Simulation summary

reduction of aqueous [GeF2(OH)2(H2O)2] by 2 electrons to give [GeOF2]²⁻ and 3 H2O / r2SCAN-D4/SMD//B3LYP-D4 with no outer waters and a literature proton hydration energy (remark: the same calculation in ωB97M-V/SMD missed its lab check; the method's mean absolute error on like measurements is 0.26 V) / standard reduction potential vs SHE: -0.95 V
amorphous In-Zn-O with In:Zn = 1:3, Zn atom (bonded to 4 O and 1 H; to 4 O without the defect; 1.89 Å from the defect) at an O vacancy holding two H (charge 0; as two H on metals; the missing O was bonded to 4 Zn; nearest metals Zn at 1.7 Å, Zn at 2.0 Å, Zn at 2.5 Å, Zn at 3.1 Å and Zn at 3.4 Å) / DFT (r2SCAN) (remark: not checked against measurements; a learned potential made the glass; includes a lasting rearrangement of the glass; with the core hole its sign may differ) / initial-state Zn 1s binding-energy shift (relative to its element's mean in the defect-free film): -0.31 eV / initial-state Zn 1s binding-energy shift (relative to the same atom without the defect): -0.16 eV
adsorbate-free Cu(100), N atom (bonded to 3 H, and to Cu of the surface) of intact adsorbed NH3, coverage 0.99 per nm² / RPBE ΔSCF on r2SCAN+rVV10 geometries / core-level N 1s binding energy (from the Fermi level, calibrated to one measured line): 400.15 eV
diamond cubic silicon in Fd-3m, no. 227, Fe–Au complex (Fe_i–Au_Si), charge +1, spin 1, about Cs symmetry, nucleus: Au with 4 Si at 2.33 to 2.49 Å and 1 Fe at 2.59 Å, part of the defect, 2.59 Å from the atom with the most spin / PBEsol on HSE06 geometries (remark: transition-metal guests' couplings missed their lab check; another electronic state than HSE06's; may be spin-contaminated; the orbital term is left out, and may be large) / isotropic ¹⁹⁷Au hyperfine coupling a: 30.9 MHz / axial ¹⁹⁷Au hyperfine coupling b (A∥ = a + 2b): -3.28 MHz
(101) face of α-cristobalite (SiO2) bearing 4.9 single silanols (≡Si–OH) per square nanometre, reaction Sn-O-H* + SiH(NMe2)3 → Sn-O-SiH(NMe2)2* + HNMe2 (next cycle's ligand exchange; following O-H* + SnCl4 → O-SnCl3* + HCl and then O-SnCl3* + H2O → O-SnCl2(OH)* + HCl and then O-SnCl2(OH)* + H2O → O-SnCl(OH)2* + HCl and then O-SnCl(OH)2* + H2O → O-Sn(OH)3* + HCl; the grafted Sn is bonded to one O and one OH of the surface), 1.63 nm² cell / rev-vdW-DF2//r2SCAN+rVV10 (remark: not checked against measurements; the starting surface has a lower form) / reaction energy (from the separated reactants to the separated products): -1.25 eV / reaction energy (from the separated reactants to the separated products, at the best site found): -1.33 eV / reaction energy (from the separated reactants to the adsorbed products, before desorption): -1.96 eV / desorption energy of the gaseous product: 0.70 eV
zinc-blende InP in F-43m, Cd on In's site next to Si on In's site, charge 0, Cs symmetry, local vibrational mode: the 2nd highest of 8 found about its light atoms / HSE06 at r2SCAN's lattice (remark: further local modes may be missing) / harmonic wavenumber (64-site cell, one k-point): 418 cm-1
gaseous AlCl2(NMe3), name: dichloro(trimethylamine)aluminium / G0W0@ωB97X-D3(BJ)//ωB97X-D3(BJ) (remark: not checked against measurements) / binding energy of occupied level 13 (counted from the highest, with levels of like energy grouped): 17.3 eV / binding energy of occupied level 14 (counted from the highest, with levels of like energy grouped): 18.0 eV / binding energy of occupied level 15 (counted from the highest, with levels of like energy grouped): 21.2 eV / binding energy of occupied level 16 (counted from the highest, with levels of like energy grouped): 23.9 eV / binding energy of occupied level 17 (counted from the highest, with levels of like energy grouped): 24.1 eV / binding energy of occupied level 18 (counted from the highest, with levels of like energy grouped): 24.2 eV
tantalum diboride (TaB2) in P6/mmm, no. 191, interstitial vanadium diffusion / RPBE on r2SCAN geometries (remark: not checked against measurements) / migration barrier (within the (001) plane): 2.29 eV / migration barrier (in all three dimensions): 2.37 eV / solution energy at the highest saddle (against bulk V): 9.62 eV / energy of the true interstitial above the lowest form, where it takes a host atom's site: 1.70 eV / migration barrier as a true interstitial, never resting on a host atom's site: 0.59 eV
nickel monosilicide (NiSi) in Pnma, no. 62, Ga–O complex, with Ga substituting for Si and O sitting off-center in the Ni vacancy,, MnP type structure, 96-site supercell, 1.96 Å apart, on lattice sites 2.36 Å apart, sharing no host neighbours, O beside 2 Si / DFT (r2SCAN) / change in the relaxation volume on pairing: 0.6 Å³ / largest displacement of a host atom: 0.19 Å / Bader charge of Ga: 0.69 e / shortest Ga-Ni distance: 2.31 Å / displacement of Ga off the lattice site: 0.41 Å / Bader charge of O: -1.61 e
gaseous FeF3, name: iron trifluoride / G0W0@ωB97X-D3(BJ)//ωB97X-D3(BJ) (remark: not checked against measurements) / binding energy of occupied level 13 (counted from the highest, with levels of like energy grouped): 36.9 eV
monoclinic HfO2 in P21/c, Ba on Hf's site next to a vacancy of O, charge -1, spin 1/2, on the O site with 3 Hf at a mean 2.08 Å, about C1 symmetry, nucleus: O with 4 Hf at 2.14 to 2.29 Å, 2.14 Å from the atom with the most spin / hybrid DFT (HSE06) / principal ¹⁷O hyperfine value (smallest in size): -22.7 MHz / principal ¹⁷O hyperfine value (middle in size): -22.8 MHz / principal ¹⁷O hyperfine value (largest in size): -29.4 MHz / core-polarization part of the isotropic ¹⁷O hyperfine coupling: 1.31 MHz
rhombohedral lanthanum aluminate in R-3c, no. 167, H–Ca complex (H_i–Ca_La), in its lowest form at each charge / HSEsol (remark: rough, as the host's stress is far from linear; the pair may not be bound; not checked against measurements) / lowest principal value of the elastic dipole (positive if it expands the crystal) (charge -2, Fermi level at the valence band top): -4.9 eV / middle principal value of the elastic dipole (positive if it expands the crystal) (charge -2, Fermi level at the valence band top): 10.8 eV / highest principal value of the elastic dipole (positive if it expands the crystal) (charge -2, Fermi level at the valence band top): 13.3 eV
diniobium nitride (Nb2N) in P-31m, no. 162, Au interstitial (Au_i) / optB86b-vdW on r2SCAN geometries (remark: not checked against measurements; a lower, disordered structure isn't counted) / solution energy (against bulk Au): 6.44 eV
hydroxylated anatase TiO2(001), with 4.7 terminal OH per nm², reaction O-H* + TiCp(OMe)3 → O-Ti(C5H5)(OMe)2* + MeOH (first ligand exchange), 1.28 nm² cell / HSE06-D3(BJ)//r2SCAN+rVV10 (remark: r2SCAN+rVV10 missed its lab check on barriers; a higher saddle may lie on the way; a lower path may exist) / activation barrier (from the adsorbed state): 0.57 eV / transition-state energy (relative to the separated reactants): -0.75 eV / reverse barrier (from the adsorbed products): 0.30 eV / overall barrier (largest rise from any state to a later one, desorption included): 0.57 eV
otherwise adsorbate-free GaSb(110) surface, reaction PH3(g) + Cl* → PH2* + HCl(g) (exchange with a surface group; the molecule's H atom bonds to the surface group's Cl atom, and the rest of the molecule stays on the surface) at a surface Ga atom, a neighbouring Sb bears H, 1.58 nm² cell / RPBE//r2SCAN+rVV10 (remark: not checked against measurements; the saddle may be that of another motion) / activation barrier (from the adsorbed state): 1.04 eV / transition-state energy (relative to the separated reactants): 0.74 eV / reverse barrier (from the adsorbed products): 0.02 eV / overall barrier (largest rise from any state to a later one, desorption included): 1.05 eV
substrate-free ZrO2 film 6 cation layers thick, cut parallel to the (-111) plane of the monoclinic P21/c crystal, with 2 H2O taken up on each face, doped with 1 Sr for Zr and 1 O vacancy per 44 Å² cell, dopants in the outermost cation layer / r2SCAN+rVV10 (remark: not checked against measurements; includes a lasting rearrangement of the host) / mean change on doping in the bond vectors of cation layer 1 (counted from the face near the dopants): 0.52 Å / mean change on doping in the bond vectors of cation layer 2 (counted from the face near the dopants): 0.10 Å / mean change on doping in the bond vectors of cation layer 3 (counted from the face near the dopants): 0.04 Å / mean change on doping in the bond vectors of cation layer 4 (counted from the face near the dopants): 0.02 Å / mean change on doping in the bond vectors of cation layer 5 (counted from the face near the dopants): 0.01 Å / mean change on doping in the bond vectors of cation layer 6 (counted from the face near the dopants): 0.00 Å